{"formula": "In₂CdF₄", "sg": "I4/mmm, tetragonal", "xc": "r2SCAN", "formation energy per atom [eV per atom]": -1.98}
{"formula": "Ag₃CuNi₂Sn₂", "sg": "Amm2, orthorhombic", "xc": "r2SCAN", "remark": "doubtful: it includes the strain energy of another functional's geometry", "formation energy per atom [eV per atom]": 0.13}
{"formula": "Mn4N", "sg": "P-43m", "xc": "LDA", "remark": "doubtful: it includes the strain energy of another functional's geometry", "formation energy per atom [eV per atom]": 0.04, "expt.": "Mn4N (Pm-3m): formation enthalpy = -126.8 kJ/mol (298 K)"}
{"formula": "Pb₃ZrTi₂O₉", "sg": "P3̄m1, trigonal", "xc": "SevenNet-l3i5 (machine-learned potential)", "formation energy per atom [eV per atom]": -2.32}
{"formula": "CaCdPF", "sg": "P4/nmm, tetragonal", "xc": "SevenNet-l3i5 (machine-learned potential)", "remark": "doubtful: it includes the strain energy of another functional's geometry", "formation energy per atom [eV per atom]": -1.73}
{"formula": "FeCoSn₂", "sg": "P2/m, monoclinic", "xc": "r2SCAN", "remark": "doubtful: it includes the strain energy of another functional's geometry", "formation energy per atom [eV per atom]": 0.08}
{"formula": "Y₄CoO₇", "sg": "P1̄, triclinic", "xc": "PBE+U", "formation energy per atom [eV per atom]": -3.50}
{"formula": "CaAl₂ZrO₆", "sg": "P4/mmm, tetragonal", "xc": "PW91", "formation energy per atom [eV per atom]": -3.16}
{"formula": "Ru₂Rh₃CoAl₆", "sg": "Pmmm, orthorhombic", "xc": "PBE", "formation energy per atom [eV per atom]": -0.88}
{"formula": "MoReS₄", "case": "2D form", "xc": "PET-OMAD-S (machine-learned potential)", "formation energy per atom [eV per atom]": -0.69}
{"formula": "Co₇AuIn₄", "sg": "P2/m, monoclinic", "xc": "PBEsol", "formation energy per atom [eV per atom]": 0.18}
{"formula": "Si₄C₃Ge", "sg": "Cm, monoclinic", "xc": "r2SCAN", "remark": "doubtful: it includes the strain energy of another functional's geometry", "formation energy per atom [eV per atom]": 0.62}